First-principles data

[DFT (r2SCAN)] Ta₂NiAs [P2₁/m]: density = 13.57 g/cm³, energy above competing phases = 29 meV/atom, cohesive energy = 6.32 eV/atom, states at Fermi level = 0.47 per eV per atom
[DFT (r2SCAN)] CoTh₂N₃ [Immm]: density = 11.10 g/cm³, energy above competing phases = -2 meV/atom, cohesive energy = 6.60 eV/atom, states at Fermi level = 0.20 per eV per atom
[r2SCAN+rVV10] CaGe₃Se₄ [Pm]: density = 4.94 g/cm³, energy above competing phases = 65 meV/atom, cohesive energy = 3.85 eV/atom
[DFT (r2SCAN)] Sr2FePdO6 [R-3]: density = 6.13 g/cm³, energy above competing phases = 39 meV/atom, cohesive energy = 4.86 eV/atom, states at Fermi level = 0.17 per eV per atom
[r2SCAN+rVV10] HgMnCl₄ [P2/m]: density = 4.57 g/cm³, energy above competing phases = 24 meV/atom, cohesive energy = 2.81 eV/atom
[DFT (r2SCAN)] Gd₅Si₂BO₁₃ [Pm]: density = 6.88 g/cm³, energy above competing phases = 6 meV/atom, cohesive energy = 6.96 eV/atom
[DFT (r2SCAN)] Rb₂LiGaF₆ [Fm-3m]: density = 4.43 g/cm³, energy above competing phases = 10 meV/atom, cohesive energy = 4.21 eV/atom
[DFT (r2SCAN)] HfTa2C3 [P-3m1]: density = 13.85 g/cm³, energy above competing phases = -2 meV/atom, cohesive energy = 8.37 eV/atom, states at Fermi level = 0.24 per eV per atom
[rev-vdW-DF2] SbSiTe₃ [R-3]: density = 5.49 g/cm³, energy above competing phases = -29 meV/atom
[DFT (r2SCAN)] CaPr7Nb8O32 [C2]: density = 5.81 g/cm³, energy above competing phases = 28 meV/atom
[DFT (r2SCAN)] HfNb₂Re [Fm-3m]: density = 13.04 g/cm³, energy above competing phases = 149 meV/atom, cohesive energy = 6.79 eV/atom, states at Fermi level = 1.00 per eV per atom
[DFT (r2SCAN)] Pt₅TlP [P4/mmm]: density = 17.83 g/cm³, energy above competing phases = -8 meV/atom, cohesive energy = 5.11 eV/atom, states at Fermi level = 0.20 per eV per atom